## V5MnRu4 (P4/mmm)
PBEsol results
density of states within about 0.2 eV of the Fermi level: 1.323 states/eV per atom
shear modulus (Hill average): 96.52 GPa
Young's modulus (Hill average): 259.1 GPa
elastic constant C11: 394.9 GPa
elastic constant C12: 205.3 GPa
elastic constant C13: 221.9 GPa

## SrNbO3 (I4/mcm), neutral O vacancy (6-fold site), 40-atom cell
TM results
density of states within about 0.4 eV of the Fermi level: 0.306 states/eV per atom

## Sc2BiS (11-20) (R-3m), film 7.6 angstroms in thickness
rev-vdW-DF2 results
remark: doubtful: it includes the strain energy of another functional's geometry
surface energy: 0.99 J/m²

## InPO4 (I-4), neutral P vacancy, 30-atom cell
r2SCAN results
mean outward shift of the defect site's first shell of neighbours: -0.225 Å
largest shift of a host atom: 1.043 Å

## MnPt7 (I4/mmm)
r2SCAN results
density of states within about 0.4 eV of the Fermi level: 0.994 states/eV per atom
largest spin moment on one atom: 4.278 μB

## Ti3Ni4 (R-3), Ti-site Zr, 1 out of 12
HSEsol results
density of states within about 0.4 eV of the Fermi level: 0.487 states/eV per atom

## B2 BeTi, neutral Ti-site vacancy, Be-rich case, periodic cell with 64 atoms
PBEsol results
remark: doubtful
formation energy: 2.33 eV

## Mg8Al15Ge (C2)
PBEsol results
density of states within about 0.4 eV of the Fermi level: 0.429 states/eV per atom

## Ti7Co3 (P63mc), neutral Ti-site vacancy (site 3 of 3), 40 atoms/cell
r2SCAN results
density of states within about 0.4 eV of the Fermi level: 1.137 states/eV per atom

## Mg2Pb3GeSn2Se8 (C2/m)
PET-OMat-S (machine-learned potential) results
formation energy: -0.60 eV per atom

## ordered In0.625Al0.375As0.5Sb0.5 (R3m)
HSE06 results
theoretical gap between filled and empty levels: 0.121 eV

## La2IrNi4Sb3 (P-4m2), neutral Ni vacancy (site 1 of 3), 30-atom cell, from the pure elements
r2SCAN results
formation energy: 0.20 eV

## ZrIrCo4 (F-43m)
r2SCAN results
lattice constant a: 6.762 Å

## NiAu4 (101) (I4/m), film 10.0 angstroms in thickness
EAM (force field) results
surface energy: 1.32 J/m²

## CaFe2SiP (I4mm)
LDA results
density of states within about 0.4 eV of the Fermi level: 0.766 states/eV per atom

## Sr3In2P4 (Pnnm)
r2SCAN results
formation energy: -1.02 eV per atom

## AgSO4 (100) (I-4), film 8.8 angstroms in thickness
r2SCAN results
density of states within about 0.2 eV of the Fermi level: 0.614 states/eV per atom

## PdAuIn4 (P4/mmm)
r²SCAN+D3(BJ)-ATM results
volume: 22.3 Å³ per atom

## BaYSe2F (P4/mmm), neutral O interstitial defect, supercell size: 30 atoms, reference: pure elements
r²SCAN+D3(BJ) results
formation energy: -1.46 eV

## Ba2Cu3AgO4 (C2/m)
HSE06 results
median energy of the optical transitions: 6.722 eV

## CsVCl6 (010) (C2/m), film 17.2 angstroms in thickness
WC results
ionization energy: 6.90 eV

## CaPdO3 (P6322)
PBEsol results
volume: 13.3 Å³ per atom

## CaMgF4, (001) film, about 8 Å thick (on the ordered crystal's own axes), with Cl for the outermost F
HSEsol results
electron affinity: 1.85 eV

## In2CS (P-4m2)
PBEsol results
volume: 20.4 Å³ per atom